orthorhombic Ru6Ga5Al (Pmmm, orthorhombic), neutral vacant Ga site (site 2 of 3), 24-atom cell / PBE / N(E) within ~0.4 eV of E_F 1.006 states/eV per atom
B2 ScAl / LDA / N(E) within ~0.4 eV of E_F 0.501 states/eV per atom